Computed values

## hexagonal Al5W in P6_322, no. 182, (O_i–V_Al) defect complex, vacancy on the 2d Al site, in a hole beside the vacant site
DFT-PBEsol results
remark: not checked against measurements; probably only metastable against splitting into two defects
formation energy above that of the most favorable O site, at the Al-rich extreme where the formation energy of a native defect falls to zero: 3.08 eV
formation energy above that of the most favorable O site, at the W-rich extreme where the formation energy of a native defect falls to zero: 2.59 eV
relative formation energy of O (most stable site = 0) at chemical potentials midway between the two limits: 2.83 eV

## cubic Al2Lu in Fd-3m, no. 227, (O_i–V_Lu) defect complex
RPBE results
remark: not checked against measurements
formation energy above that of the most favorable O site, at the Al-rich extreme where the formation energy of a native defect falls to zero: 0.39 eV
formation energy above that of the most favorable O site, at the Lu-rich extreme where the formation energy of a native defect falls to zero: 2.37 eV
relative formation energy of O (most stable site = 0) at chemical potentials midway between the two limits: 1.38 eV